Simulation summary

Calculations on In5Ga2P4As3 (Cm) with hybrid DFT (HSE06) yield a calculated largest energy gap near the Fermi level of 0.621 eV and a calculated electronic gap between occupied and empty levels of 0.621 eV.